Computed values

With RPBE ΔSCF on r2SCAN+rVV10 geometries, we obtain for a Mo atom (bonded to 2 O and 2 Cl, and to Pd of the surface) of intact adsorbed MoO2Cl2 on pristine palladium (111) substrate (areal coverage of 0.95 per square nanometer) (remark: its lab check passed, but had no case like this; its calibration, in a metal, may not carry over; at best metastable, as a reacted form is lower; less sure for a transition metal in a compound) a binding energy of the Mo 3d5/2 photoemission line (zero at the Fermi level, calibrated using one measured line) of 229.68 eV.

With PBEsol ΔSCF on r2SCAN+rVV10 geometries, we obtain for a surface Mo atom (bonded to H and 10 Mo; level with the adsorbate-free surface's top heavy atom; one of 2 alike) beside reacted AlH3(NMe3) (split into C3H11AlN (on Mo) and H (on Mo)) on bare Mo(110) (coverage 0.89 per nm²) (remark: its lab check passed, but had no case like this; other products may be lower) a binding energy of the Mo 3d5/2 photoemission line (zero at the Fermi level, calibrated using one measured line) of 227.71 eV and a XPS chemical shift of Mo 3d5/2 from the substrate component of -0.19 eV.